Calculated properties

GdPd2Si2 (space group I4/mmm, #139), uniaxial [001] strain of -4.5%, laterally clamped / PBEsol / density of states within about 0.2 eV of the Fermi level: 0.471 states/eV per atom / spin polarisation near the Fermi level: -11.68 % / largest spin moment on one atom: 7.002 μB / energy relative to the unstrained cell: 26.63 meV/atom / uniaxial stress, positive in tension: -11.71 GPa
ScIr2Co (space group P4/mmm, #123) / PBEsol / formation energy: -0.43 eV per atom